[r2SCAN+rVV10] one Cr atom on free-standing monolayer h-BN with a divacancy, where it lands: Bader charge of Cr = 1.15 e, Hirshfeld moment of Cr = 3.52 μB, net spin moment = 4 μB, shortest Cr-N distance = 1.88 Å, shortest Cr-B distance = 2.28 Å
[HSE06 hybrid DFT] beta-Ga2O3 [C2/m], Zn migration by the vacancy mechanism, path: the lowest for long-range travel along one line, on Ga's site, paired with a vacancy of Ga, charge -4 (remark: the pair may not be bound; a rival form or path lies close; not checked against measurements): migration volume (positive if pressure raises the barrier) = 1.8 Å³, slope of the migration barrier with tensile biaxial strain in the (001) plane = 29 meV/%, slope of the migration barrier with tensile strain under uniaxial stress along [100] = 97 meV/%
[HSE06 (partly with r2SCAN force constants) + T-matrix and Boltzmann transport] monoclinic HfO2 [P2_1/c], interstitial H, charge +1, defect conc. 1E20 cm-3, w/o free-carrier scattering (remark: the same calculation in r2SCAN missed its lab check on dopants that give free carriers; the defect's scattering is probably a little low; the host's anharmonic force constants fit less well than usual): mean phonon-defect scattering rate from the force-constant change alone (1.5 THz) = 0.40 ns⁻¹, mean phonon-defect scattering rate from the force-constant change alone (2 THz) = 1.4 ns⁻¹, mean phonon-defect scattering rate from the force-constant change alone (3 THz) = 9.9 ns⁻¹, mean phonon-defect scattering rate from the force-constant change alone (4 THz) = 23 ns⁻¹, mean phonon-defect scattering rate from the force-constant change alone (6 THz) = 41 ns⁻¹, mean phonon-defect scattering rate from the force-constant change alone (8 THz) = 50 ns⁻¹
[harmonic transition-state theory on RPBE//rev-vdW-DF2] loss of one I atom from adsorbed TaI4 to the surface, forming TaI3* and I*, on Si-terminated TaSi2(10-12) (remark: the surface itself rearranges): log10 of the backward rate constant in s⁻¹ (300 °C, per site at unit coverages) = 9.2
[DFT-LDA] polar orthorhombic (Pca21) ZrO2 with Sr on 3.12% of the cation sites and compensating vacancies on 1.56% of the O sites, (111) film at -2% biaxial strain, one quasi-random Zr31SrO63 cell, single domain, axis 1 the long one and 3 along the polarization as counted from fluorite (remark: not checked against measurements): elastic constant C44 = 86 GPa, elastic constant C55 = 92 GPa, elastic constant C66 = 122 GPa
[PBEsol on HSE06 geometries] diamond cubic Si [Fd-3m], Zn on Si's site next to interstitial Cu, charge +1, spin 1, about C3v symmetry, nucleus: Si with 4 Si at 2.35 to 2.37 Å, 2.35 Å from the atom with the most spin, mean of 6 alike (remark: the ground state is unsure; probably depends on the cell's size): net spin on the atom (in its Voronoi cell) = 0.028 electrons
[r2SCAN+rVV10] α-cristobalite SiO2(101) with 4.9 single silanols per nm², reaction O-Hf(NEtMe)2(OH)* + H2O → O-Hf(NEtMe)(OH)2* + HNEtMe (co-reactant's ligand exchange; following O-H* + Hf(NEtMe)4 → O-Hf(NEtMe)3* + HNEtMe and then O-Hf(NEtMe)3* + H2O → O-Hf(NEtMe)2(OH)* + HNEtMe; the grafted Hf is bonded to one O and one OH of the surface), 1.63 nm² cell: length of the new Hf-O bond in the product = 1.94 Å
[r2SCAN on r2SCAN+rVV10 geometries] bare NiSi(010), in the setting Pnma, whose b is the shortest axis, Al atom (bonded to 3 C, and to 2 Ni of the surface) of intact adsorbed AlMe3, coverage 0.89 per nm² (remark: the thin slab distorts; the surface is metastable, as it has a lower form; at best metastable, as a reacted form is lower): Bader charge of Al (ground state) = 2.18 e, Bader charge of Al (with the core hole, counting its charge) = 1.67 e, adsorbate's gain of Bader electrons with the core hole (which overstates the charge transfer) = 1.13
[r2SCAN meta-GGA] amorphous indium gallium zinc oxide with an atomic ratio of In:Ga:Zn = 4:1:1, In atom (bonded to 5 O at 2.06 to 2.21 Å), no defects, quench #4 (remark: such values missed their lab check, which had only other elements; a learned potential made the glass): quadrupole coupling C_Q of ¹¹⁵In = 54 MHz, field-gradient asymmetry η = 0.47
[ωB97M-V/SMD//B3LYP-D4] acid hydrolysis of the Si–O bond in the SiO2 cluster model Si(OH)F2-OSiH3 by aqueous H3O⁺, associative pathway, 3 additional explicit waters, etchant concentration 1 mol/L (remark: this method missed its lab check; probably too high, as the hydronium must stay beside the bond): Gibbs energy barrier at 25 °C (largest rise from the reactants or any minimum reached first) = 73.8 kJ/mol, log10 of the Eyring rate per bond in s⁻¹ (25 °C, 1 mol/L of etchant) = -0.1, log10 of the second-order Eyring rate constant per bond in L mol⁻¹ s⁻¹ (25 °C, dilute limit) = -0.1
[HSE06 hybrid DFT] N-for-O substitution in amorphous In-Zn oxide with 1 In to every 3 Zn, site: O, original first shell: 3 Zn at 1.95/1.99/2.04 Å + 1 In at 2.08 Å (remark: a learned potential made the glass; not checked against measurements, and a related check on crystals missed; the RPA puts such levels lower in energy; one site in one model; may include the glass's own relaxation): transition level below conduction band (+1/-1) = 0.51 eV
[r2SCAN+rVV10] barium-doped tetragonal HfO2 (space group P42/nmc) with Ba on 3.12% of its cation sites and compensating vacancies on 1.56% of its O sites, polar-phase (111) in-plane lattice, ε∥ = -3%, this phase in its lowest-energy epitaxial orientation, single quasirandom Hf31BaO63 supercell (remark: the tetragonal cell is distorted, and is tetragonal only on average): mean Bader charge of Ba = 1.53 e, mean Bader charge of Hf = 2.72 e, mean Bader charge of O = -1.36 e
[HISS] oxygen vacancy in 5:1:6 amorphous In-Ga-Zn oxide (In:Ga:Zn cation ratio) (remark: a learned potential made the glass; not checked against measurements): standard deviation over samples of the long-range migration barrier from the deepest site (charge +2) = 0.17 eV
[ωB97M-V//ωB97X-D3(BJ)] gaseous OsOF4, name: tetrafluorooxoosmium: change in the cation's energy on relaxing from the neutral's geometry = -0.34 eV, change in the anion's energy on relaxing from the neutral's geometry = -0.95 eV
[r2SCAN meta-GGA] monoclinic ZrO2, B-for-O substitution, 4e site, 3 Zr + 1 O neighbors, mean distance 2.21 Å: distance from the B atom to its nearest neighbour, O (charge +5) = 1.38 Å, displacement of the B atom from the lattice site (charge +5) = 2.47 Å, distance from the B atom to its nearest neighbour, O (charge 0) = 1.47 Å, displacement of the B atom from the lattice site (charge 0) = 1.19 Å, distance from the B atom to its nearest neighbour, O (charge -1) = 1.51 Å, displacement of the B atom from the lattice site (charge -1) = 1.20 Å
[rev-vdW-DF2//r2SCAN+rVV10] bare Cu(111) slab, reaction [C6H3N3]H* + RuO4 → [C6H3N3]ORuO2(OH)* at a full inhibitor layer of benzotriazole (bound by benzotriazole → C6H4N3* + ½ H2; 4.7 per nm²), surface cell area 1.48 nm² (remark: not checked against measurements; from a constrained structure, not a true saddle; the adsorbed precursor is ionized, so this holds only at about one per cell): activation barrier (from the adsorbed state) = 0.80 eV